{"compound": "monoclinic zirconium oxide", "space_group": "P2_1/c, no. 14", "system": "Si_Zr, charge -1, spin 1/2, about C1 symmetry, nucleus: Zr with 7 O at 2.04 to 2.28 Å, 3.46 Å from the atom with the most spin", "method": "r2SCAN on HSE06 geometries", "quadrupolar coupling constant of ⁹¹Zr [MHz]": -18.3, "spin density integrated over the atom's Voronoi cell [electrons]": 0.013}
{"compound": "HfZrO4", "space_group": "Pc", "system": "vacancy of Hf, polar orthorhombic phase, Hf and Zr in alternate (001) planes, charge -1, spin 1/2, about C1 symmetry, nucleus: Zr with 7 O at 2.04 to 2.29 Å, 5.12 Å from the atom with the most spin", "method": "PBEsol on HSE06 geometries", "remark": "the state is in doubt; the sign means little, as η is near 1", "quadrupolar coupling constant of ⁹¹Zr [MHz]": 27.0}